{"formula": "α-aluminum(III) oxide", "sg": "R-3c, rhombohedral", "case": "Al-site Nb, charge +1, spin 1/2, about C1 symmetry, nucleus: Nb with 6 O at 1.90 to 2.09 Å, part of the defect and with the most spin", "xc": "r2SCAN on HSE06 geometries", "remark": "transition-metal guests' couplings missed their lab check; much of the isotropic part may be the PAW potential's error; the PAW potential put a test molecule's isotropic part far off; the orbital term is left out, and may be large; in a test radical the isotropic part was over 25% off the all-electron value", "isotropic ⁹³Nb hyperfine coupling a [MHz]": -281}